First-principles data

Compound & Space group & System & Method & Result \\
\hline
Mg$_3$RhAl$_3$Si$_2$ & No. 157 & $\mathrm{B_{i}}$[0], 54-atom supercell & BEEF-vdW & density of electronic states g(E) within roughly 0.4 eV on either side of the Fermi level 0.304 states/eV per atom \\
Mg2Y3In & P-3m1 & - & LDA & density of electronic states g(E) within roughly 0.4 eV on either side of the Fermi level 0.874 states/eV per atom \\
Pt$_4$Ag$_2$Se$_7$S & No. 5 & large pair separation & optB86b-vdW & density of electronic states g(E) within roughly 0.4 eV on either side of the Fermi level 0.455 states/eV per atom \\
Hf$_2$NbIr$_9$ & No. 164 & - & PBEsol & density of electronic states g(E) within roughly 0.4 eV on either side of the Fermi level 0.581 states/eV per atom; Voigt–Reuss–Hill shear modulus 188.1 GPa; Young's modulus E in the Hill approximation 471.8 GPa; maximum zone-centre vibrational frequency of the computational cell 210.6 cm^-1; mixing energy relative to NbIr$_3$ and HfIr$_3$ in the Pm-3m structure -12.48 meV/atom; ν$_H$ 0.254 \\